Calculated properties

Within DFT (PBEsol), Ta₃B₂ (space group P4/mbm, No. 127) is found to have a mean density of states in a window of roughly ±0.2 eV centred on E_F of 0.263 states/eV per atom.